hydroxylated α-cristobalite SiO2(101) (single silanols, 4.9 OH/nm²), band of the O-H stretch of hydrogen-bonded OH bonded to Si (one mode per cell) at the reacting site after the step O-Ru(C5H5)* + HCOOH → O-Ru(O2CH)* + CpH (earlier: RuCp2 binds at O-H and loses Cp as CpH), 1.6 nm² cell
functional: DFT (PBEsol)
remark: the product may have lower forms
mean bond distance of the stretching bonds: 0.995 Å

β-Si3N4(0001) covered with NH2 (6.0 nm⁻²) and NH (6.0 nm⁻²), band of the Si-N stretch of NH2 bonded to Si (mixed with the motion of the slab's own bonds; 3 modes per cell) at the reacting site after the step N-H* + SiMe3(NMe2) → N-SiMe2(NMe2)* + CH4, 1.5 nm² cell
functional: rev-vdW-DF2
remark: the product may have lower forms
mean bond distance of the stretching bonds: 1.739 Å

Si(100)-(2×1):H,NH2 (one of each per dimer, NH2 at the same end of every dimer in a row), band of the symmetric Si-C stretch of CH3 bonded to Si (one mode per cell) at the reacting site after the step N-H* + SiMe3(NMe2) → N-SiMe3* + HNMe2, 1.2 nm² cell
functional: DFT (PBEsol)
remark: the product may have lower forms
mean bond distance of the stretching bonds: 1.877 Å

hydroxylated m-HfO2(-111) surface (OH coverage: 2.3 nm⁻² terminal, 2.3 nm⁻² bridging), band of the O-H stretch of OH bonded to Mo (one mode per cell) at the reacting site after the step O-MoO2Cl* + H2O → O-MoO2(OH)* + HCl (earlier: MoO2Cl2 binds at O-H and loses Cl as HCl), 1.3 nm² cell
functional: r2SCAN+rVV10
remark: the product may have lower forms
mean bond distance of the stretching bonds: 0.963 Å
Cartesian force constant of the bonded pair projected onto the bond axis: 49.7 eV/Å²